Zn2GeO4 (I-42d), (110) surface | r2SCAN | ionization potential (IP): 7.74 eV
LaY3Rh3PtSbTe3 (Amm2), (120) surface | r2SCAN+rVV10 | ionization potential (IP): 3.69 eV